First-principles data

[DD-PBE0 on HSE06 geometries] theta-Al2O3 in C2/m, F on the O site paired with N on the O site, charge +1, spin 1/2, on the O site with 3 Al at a mean 1.83 Å and the O site with 3 Al at a mean 1.79 Å, about C1 symmetry, nucleus: Al with 3 O at 1.75 to 1.79 Å and 1 N at 1.84 Å, 1.84 Å from the atom with the most spin (remark: the isotropic part lacks core polarization): ²⁷Al Fermi contact coupling A_iso = -33.9 MHz, b(²⁷Al) = (A_∥ − A_iso)/2 = 0.75 MHz
[r2SCAN on HSE06 geometries] wurtzite AlN, Hg on the Al site, charge +1, spin 1, about Cs symmetry, nucleus: Al with 4 N at 1.88 to 1.90 Å, 1.9 Å from the atom with the most spin (remark: the isotropic part lacks core polarization): ²⁷Al Fermi contact coupling A_iso = -8.56 MHz, b(²⁷Al) = (A_∥ − A_iso)/2 = 0.36 MHz
[DD-PBE0 on HSE06 geometries] HfZrO4 in Pc, Al on Hf's site next to W on Hf's site, polar orthorhombic phase, Hf and Zr in alternate (001) planes, charge -2, spin 3/2, about C1 symmetry, nucleus: Al with 6 O at 1.87 to 2.12 Å, part of the defect, 3.71 Å from the atom with the most spin (remark: the isotropic part lacks core polarization): ²⁷Al Fermi contact coupling A_iso = 1.70 MHz, b(²⁷Al) = (A_∥ − A_iso)/2 = 0.45 MHz
[PBEsol on HSE06 geometries] ZrSiO4 in I41/amd, Al on the Si site paired with H at an interstitial site, charge -1, spin 1/2, about C1 symmetry, nucleus: Al with 4 O at 1.71 to 1.78 Å, part of the defect, 3.86 Å from the atom with the most spin (remark: this charge is never the stable one; the isotropic part lacks core polarization): ²⁷Al Fermi contact coupling A_iso = 2.19 MHz, b(²⁷Al) = (A_∥ − A_iso)/2 = 0.29 MHz
[DD-PBE0 on HSE06 geometries] 3C-SiC in F-43m, Al on the Si site paired with B on the Si site, 3C polytype, charge -1, spin 1/2, about Cs symmetry, nucleus: Al with 4 C at 1.96 to 2.12 Å, part of the defect, 2.12 Å from the atom with the most spin (remark: the isotropic part lacks core polarization): ²⁷Al Fermi contact coupling A_iso = -14.1 MHz, b(²⁷Al) = (A_∥ − A_iso)/2 = 13.9 MHz